Calculated properties

Cu₃Sn₄ in No. 12 (under +1.12% shear between [100] and [010]) was studied in DFT (PBEsol), where its lowest q = 0 optical phonon frequency ν_opt (minus sign if imaginary) equals 67.60 cm-1.

Within DFT (PBEsol), HgCd₄STe₄ in No. 160 ((0001) biaxial strain, ε = -0.8%) is found to have a lowest q = 0 optical phonon frequency ν_opt (minus sign if imaginary) of 17.70 cm-1.

Within DFT (PBEsol), Ba3SiS5 in I4/mcm is found to have a lowest q = 0 optical phonon frequency ν_opt (minus sign if imaginary) of 45.22 cm-1, an average ε_∞ of 5.535, a polarization-averaged long-wavelength refractive index of 2.353 and an optical anisotropy Δn (n_e − n_o) of 0.020.

KGaSe2 in I4/mcm (on the lattice of KGaPo2) was studied in hybrid DFT (HSE06), where its lowest q = 0 optical phonon frequency ν_opt (minus sign if imaginary) equals -50.01 cm-1.